Calculated properties

compound; symmetry; theory; ρ_calc [g cm⁻³]; decomposition energy ΔEd (compound minus competing phases) [meV/atom]; E_coh per atom [eV per atom]
MgCd2ZnTe4; I-4; r²SCAN+rVV10; 5.23; 7; 2.65